Computed values

Formula	Symmetry	System	Theory	Linear thermal expansion at 300 K in dynamics under a universal potential [10⁻⁶/K]
CoRuP2	P21/m	temperature: 1600	PET-MAD, by classical dynamics at 300 K	13.0
Ca3Ag2Ga9	Immm	temperature: 1200	PET-MAD, by classical dynamics at 300 K	24.7
Sc6(CN2)3N4	C2/m	temperature: 1600	PET-MAD, by classical dynamics at 300 K	10.1
ordered PdIn0.5Al0.5	P4/mmm	temperature: 1200	PET-MAD, by classical dynamics at 300 K	17.2
SrZnSi	P63/mmc	temperature: 1600	PET-MAD, by classical dynamics at 300 K	14.0
Hf9C4N6	P-1	temperature: 1600	PET-MAD, by classical dynamics at 300 K	8.4
Ni3Si2	Pnma	temperature: 1200	PET-MAD, by classical dynamics at 300 K	14.1
B1 YSb	-	temperature: 800	PET-MAD, by classical dynamics at 300 K	11.8